Simulation summary

Compound, Space group, Case, Theory, Remark, Surface energy σ [J/m^2]
güggenite (Cu2MgO3), -, "(010) slab, 18.7 Å thick", r2SCAN meta-GGA, doubtful: it includes the strain energy of another functional's geometry, 1.48
TlCsF2, No. 12, "(010) slab, 8.3 Å thick", r2SCAN+D4, doubtful: it includes the strain energy of another functional's geometry, 0.20
InZnF6, No. 148, "(11-20) slab, 5.3 Å thick", r2SCAN meta-GGA, -, 0.51
TaTlSe3, No. 62, "(001) slab, 7.4 Å thick", AM05, doubtful: it includes the strain energy of another functional's geometry, 0.08
HgBaAsF, No. 129, "(100) slab, 8.9 Å thick", DFT (PBEsol), -, 0.53
Al2PAs, No. 31, "(100) slab, 3.9 Å thick", DFT (PBEsol), -, 0.71
WFe3, Pm-3m, "(111) surface, 6.2 Å film", DFT-LDA, doubtful, 3.34
Sr3ZnIn, Cmcm, "(001) surface, 8.5 Å film", r2SCAN meta-GGA, doubtful: it includes the strain energy of another functional's geometry, 0.54
Nb3Ta2Zr, No. 123, "(110) slab, 4.7 Å thick", r2SCAN+SOC, doubtful: it includes the strain energy of another functional's geometry, 2.13
Ti2HfSiO8, No. 44, "(100) slab, 9.6 Å thick", LAK, doubtful: it includes the strain energy of another functional's geometry, 1.04
Bi2Sn3PdSr3, No. 189, "(10-10) slab, 21.2 Å thick", WC, doubtful: it includes the strain energy of another functional's geometry, 0.56
LaSeCl, No. 62, "(100) slab, 18.8 Å thick", HISS, doubtful: it includes the strain energy of another functional's geometry, 0.72
RhAsS, Pmn21, "(100) surface, 9.1 Å film", MACE-MPA-0 (machine-learned potential), -, 1.20
Sn2Al3RuY3, No. 189, "(10-10) slab, 12.4 Å thick", DFT (PBEsol), -, 1.22
Fe13Si2, No. 12, "(001) slab, 14.0 Å thick", HSEsol, doubtful: it includes the strain energy of another functional's geometry, 2.36
WTi5Ge2Si2, No. 65, "(010) slab, 6.5 Å thick", DFT (PBEsol), -, 1.49
ZnHg2STe2, No. 119, "(100) slab, 8.7 Å thick", PET-OMAD-S+D3(BJ) (machine-learned potential), -, 0.43
BaMgBiH, P3m1, "(11-20) surface, 9.6 Å film", HISS, doubtful: it includes the strain energy of another functional's geometry, 0.57
Co3Rh2, No. 139, "(101) slab, 5.1 Å thick", r2SCAN meta-GGA, doubtful: it includes the strain energy of another functional's geometry, 2.37
AlPd4YMg2, No. 166, "(10-10) slab, 5.2 Å thick", HSE06 hybrid DFT, doubtful: it includes the strain energy of another functional's geometry, 1.24
BiAgSr2, No. 225, "(110) slab, 5.6 Å thick", TM, doubtful: it includes the strain energy of another functional's geometry, 0.63
Ga3Mn, No. 136, "(100) slab, 6.2 Å thick", DFT (PBEsol), doubtful, 1.61
LiGaO2, I-42d, "(110) surface, 4.7 Å film", HSE06 hybrid DFT, -, 1.34
Zn3Be2SSe4, No. 119, "(100) slab, 3.8 Å thick", SevenNet-l3i5 (machine-learned potential), -, 0.28